Simulation summary

We ran r2SCAN meta-GGA on PbB6O10 (space group C2) and found that its calculated Eg is 4.0 eV.

We ran r2SCAN+rVV10 on CsZnCl3 (space group Pm-3m) and found that its calculated Eg is 2.1 eV.

Experiment gives Cs2O (R-3m) a band gap of 2.0 eV. When anti-CdCl2-type Cs2O (space group R-3m) is calculated with evGW0, the calculated Eg is 2.1 eV.

When MgZnBe2Se4 (space group I-4) is calculated with r2SCANh, the calculated Eg is 3.8 eV.

We ran r2SCAN meta-GGA on PbIn5Ba5 (space group P-6m2) and found that its calculated Eg is 0.0 eV.

We ran HSE06 hybrid DFT on ScLuCaO4 (space group Pmc21) and found that its calculated Eg is 5.3 eV.

When MoNaNF3 (space group Cc) is calculated with HSE06 hybrid DFT, the calculated Eg is 3.8 eV.

We ran r2SCAN+rVV10 on RuTiSrNaO6 (space group I-4) and found that its calculated Eg is 0.1 eV.

We ran HSE06 hybrid DFT on MoSBr (space group F-43m) and found that its calculated Eg is 1.8 eV.

We ran r2SCAN+U on CrNiKF6 (space group Imma) and found that its calculated Eg is 3.3 eV.

We ran DD-r2SCANH with spin-orbit coupling on LaN (space group Pnma) and found that its calculated Eg is 0.7 eV.

When TlKI2 (space group C2/m) is calculated with HSE06 hybrid DFT, the calculated Eg is 3.6 eV.

We ran optB86b-vdW on TlCaF5 (space group P4/mmm) and found that its calculated Eg is 1.4 eV.

We ran r2SCAN meta-GGA on BeB (space group P4/nmm) and found that its calculated Eg is 0.0 eV.

We ran HSEsol on Rb2As3 (space group Fmmm) and found that its calculated Eg is 0.9 eV.

We ran HSE06 hybrid DFT on YPb2SbO6 (space group C2/c) and found that its calculated Eg is 4.0 eV.

When B5PSe2S2 (space group P3m1) is calculated with HSE06 hybrid DFT, the calculated Eg is 2.3 eV.

We ran r2SCAN+U on RhCoCl6 (space group C2) and found that its calculated Eg is 0.0 eV.

We ran r2SCAN meta-GGA on VLi3S4 (space group Pmn21) and found that its calculated Eg is 1.9 eV.

We ran HSE06 hybrid DFT on Na2NiAs2 (space group Cmcm) and found that its calculated Eg is 0.7 eV.

We ran HSE06 hybrid DFT on NbCuBaSe4 (space group C2) and found that its calculated Eg is 2.2 eV.

We ran HSE06 hybrid DFT on SrAgP (space group P-6m2) and found that its calculated Eg is 0.0 eV.

We ran r2SCAN meta-GGA on IrRhGd2 (space group Fm-3m) and found that its calculated Eg is 0.0 eV.

When ThIn2Br6 (space group C2/c) is calculated with HSE06 hybrid DFT, the calculated Eg is 3.5 eV.